Calculations on Sc7GaN8 [P4/mmm] (on the lattice of Sc7InN8) with HSE06 yield a calculated band gap of 1.08 eV.
Calculations on Zr₃Bi₂ intermetallic [R3̄m, no. 166] with PET-OMat-S (machine-learned potential) yield an elastic stiffness c44 of 38.71 GPa, a Poisson's ratio (Hill) of 0.323, a longitudinal wave velocity of the polycrystalline aggregate of 3.626 km/s, a transverse sound velocity v_t of the polycrystalline aggregate of 1.855 km/s and a θ_D from elastic constants of 208.1 K.